Calculations on the (100) surface plane of Zr3Cr2Ga6 (Pmmn) with DFT-PBEsol yield a vacuum work function of 4.28 eV. Calculations on the (013) surface of TaFeP (Pnma) (no spin) with DFT-r2SCAN yield a vacuum work function of 4.31 eV. With DFT-r2SCAN, we obtain for the (01-15) surface plane of Co3Ni2 (R-3m) a vacuum work function of 5.01 eV. Calculations on the (10-1) surface plane of Ti5TaC6 (C2/m) with DFT-r2SCAN yield a vacuum work function of 4.18 eV. With DFT-r2SCAN, we obtain for the (102) surface plane of MnCuAl2 (P4/mmm) a vacuum work function of 4.60 eV. With DFT-r2SCAN, we obtain for the (11-20) surface of TiMnFe4 (P-3m1) a vacuum work function of 4.63 eV. Calculations on the (10-14) surface plane of Ho2Th (R-3m) with DFT-r2SCAN yield a vacuum work function of 3.32 eV. With DFT-r2SCAN, we obtain for the (011) surface plane of Mn2ZnN (Cmcm) a vacuum work function of 3.89 eV. Calculations on the (010) surface of NbV2C (Cmcm) with DFT-r2SCAN yield a vacuum work function of 4.38 eV. Calculations on the (210) surface plane of CaGaAs (Pnma) with DFT-r2SCAN yield a vacuum work function of 3.56 eV. Calculations on the (11-22) surface of ScPd2B (P6222) with DFT-r2SCAN yield a vacuum work function of 4.33 eV. Calculations on the (01-12) surface plane of Ga2Ti5N3 (R-3m) with DFT-r2SCAN yield a vacuum work function of 3.68 eV. With DFT-r2SCAN, we obtain for the (11-20) surface of Zr5NiSb3 (P63/mcm) (no spin) a vacuum work function of 4.04 eV. With DFT-r2SCAN, we obtain for the (221) surface plane of FeBe3 (Pm-3m) a vacuum work function of 4.63 eV. With DFT-r2SCAN, we obtain for the (101) surface plane of Hf2Ta2C3 (C2/m) a vacuum work function of 3.80 eV. With DFT-r2SCAN, we obtain for the (110) surface plane of Hf2TcZn (Fm-3m) a vacuum work function of 4.35 eV. With DFT-r2SCAN, we obtain for the (111) surface plane of RhPt3 (I4/mmm) a vacuum work function of 5.26 eV. With DFT-r2SCAN, we obtain for the (001) surface plane of CaRu2Ge2 (I4/mmm) a vacuum work function of 2.51 eV. With DFT-r2SCAN, we obtain for the (10-1) surface plane of Ti3Nb2Mo (P21/m) a vacuum work function of 4.52 eV. With DFT-PBEsol, we obtain for the (107) surface plane of BaCr2As2 (I4/mmm) a vacuum work function of 3.18 eV. Calculations on the (10-10) surface plane of Ti10Sn3Sb3 (P-62m) with DFT-PBEsol yield a vacuum work function of 4.40 eV. With DFT-r2SCAN, we obtain for the (103) surface plane of Ti3CO2 (Fddd) a vacuum work function of 2.51 eV. Calculations on the (100) surface of MnIn4 (Im-3m) with DFT-r2SCAN yield a vacuum work function of 3.78 eV. Calculations on the (112) surface plane of Ca2Ga7Ge (P-4m2) with DFT-r2SCAN yield a vacuum work function of 3.99 eV. With DFT-r2SCAN, we obtain for the (100) surface plane of MgRhSb (F-43m) a vacuum work function of 3.99 eV. With r2SCAN+rVV10, we obtain for the (211) surface plane of PtS-type platinum(II) oxide a vacuum work function of 5.95 eV. With DFT-r2SCAN, we obtain for the (111) surface plane of TiCoPt (Cmcm) a vacuum work function of 4.29 eV. Calculations on the (112) surface of GdPdZn2 (Cmcm) with DFT-r2SCAN yield a vacuum work function of 3.76 eV. Calculations on the (101) surface plane of FeAl6 (Cmcm) (non-spin-polarized) with DFT-r2SCAN yield a vacuum work function of 4.25 eV. Calculations on the (001) surface plane of MgTaN2 (I41/amd) with DFT-r2SCAN yield a vacuum work function of 2.63 eV. With DFT-r2SCAN, we obtain for the (131) surface plane of V3Mo2B6 (Cmmm) a vacuum work function of 4.68 eV. With DFT-r2SCAN, we obtain for the (041) surface plane of Fe5Ir7 (Cmmm) a vacuum work function of 4.84 eV.